Q: What does WC give for SrHOI [P63mc]?
A: The hole mass (harmonic mean over directions) is 0.786 m_e.